Calculated properties

compound, system, functional, remark, result
unsupported 4-cation-layer (111) slab cleaved from ferroelectric o-ZrO2 (Pca21), "c-axis polarization, per 46 Å² cell: 1 extra OH⁻ on the positive side, 1 extra H⁺ on the negative side", r²SCAN+rVV10, not checked against measurements, mean metal–OH distance for OH bonded to 2 metal atoms at the negative polar face 2.22 Å; mean q_Bader of OH bound to 2 cations (P− surface) -0.72 e
unsupported 2-cation-layer (111) slab cleaved from ferroelectric o-Hf0.5Zr0.5O2 (Pca21), "P_s along c, interleaved Hf and Zr atomic layers, double-sided H2O adsorption, 4 per side per 45 Å² cell", r²SCAN+rVV10, not checked against measurements, average bond length of OH coordinated to 2 cations on the positively polarized surface 2.21 Å; ⟨q_Bader⟩ for OH coordinated by 2 cations on the positive polar face -0.71 e; average bond length of OH coordinated to 3 cations on the positively polarized surface 2.30 Å; ⟨q_Bader⟩ for OH coordinated by 3 cations on the positive polar face -0.70 e; mean bond length ⟨d⟩ between H2O and its 1 cation neighbour on the face with positive bound charge 2.39 Å; average Bader charge of H2O coordinated to 1 cation on the positively polarized surface -0.02 e